r2SCAN meta-GGA predicts that neutral antisite Ag on the Ga sublattice (Ag_Ga) in ScAgGa [P-6m2] (36-atom cell, from the pure elements) has a ΔEf of 1.11 eV. MACE-MPA-0 (machine-learned potential) predicts that a neutral missing Pd atom (v_Pd) in PdCuAl2 [P4/mmm] (32-atom cell, from the pure elements) has a ΔEf of 1.71 eV. DFT (PBEsol) predicts that a neutral missing C atom (v_C) (site 1 of 4) in HfTi5C3 [C2/m] (36-atom cell, from the pure elements) has a ΔEf of 2.39 eV. PET-MAD-S 1.6 (machine-learned potential) gives the neutral Hg self-interstitial (Hg_i) in MgHgZn4Te6 [Cm] (36-atom cell, from the pure elements) a ΔEf of 1.51 eV. MACE-MPA-0+D3(BJ) (machine-learned potential) predicts that a neutral Rb vacancy in RbScF2Cl2 [P4/mmm] (24-atom cell, from the pure elements) has a ΔEf of 4.10 eV. HSE06 hybrid DFT gives a neutral missing Sn atom (v_Sn) in BaNi2Sn2O7 [I4/mmm] (24-atom cell, from the pure elements) (remark: not the ground state; doubtful: it includes the strain energy of another functional's geometry) a ΔEf of 10.03 eV. PET-OMAD-S (machine-learned potential) predicts that a neutral S vacancy (site 2 of 9) in a sheet of HfSn4S9Se (30-atom cell, from the pure elements) has a ΔEf of 1.74 eV. r2SCAN+D3(BJ)-ATM+SOC predicts that a neutral missing N atom (v_N) (site 4 of 5) in In4AlN5 [Cm] (30-atom cell, from the pure elements) (remark: doubtful: it includes the strain energy of another functional's geometry) has a ΔEf of 1.88 eV. optPBE-vdW gives a neutral H interstitial defect (H_i) in K2GeCl6 [I4/m] (36-atom cell, from the pure elements) (remark: doubtful: it includes the strain energy of another functional's geometry) a ΔEf of 0.72 eV. DFT (PBEsol) predicts that a neutral missing In atom (v_In) (site 4 of 5) in In5GaAs3Sb3 [Cm] (36-atom cell, from the pure elements) has a ΔEf of 2.40 eV. SCAN+rVV10 gives neutral antisite B on the C sublattice (B_C) (site 2 of 2) in LaYBC2 [I4mm] (25-atom cell, from the pure elements) (remark: doubtful: it includes the strain energy of another functional's geometry) a ΔEf of 0.47 eV. r2SCAN+SOC predicts that a neutral S vacancy (site 1 of 3) in Mg2Cd3S3Te2 [Cm] (30-atom cell, from the pure elements) (remark: doubtful: it includes the strain energy of another functional's geometry) has a ΔEf of 4.76 eV.